Computed values

[r2SCAN+rVV10] N2/Cu(111), clean surface, coverage 1.14 per nm², intact: shortest bond from adsorbate N to surface Cu = 1.97 Å, maximum change in N–N bond length upon adsorption = 0.009 Å